Computed values

1. ZrTiSn2Te8 in Cm: mBEEF (remark: doubtful: it includes the strain energy of another functional's geometry) energy of mixing from TiSnTe4 and ZrSnTe4 in the Cmc21 structure 1.698 meV/atom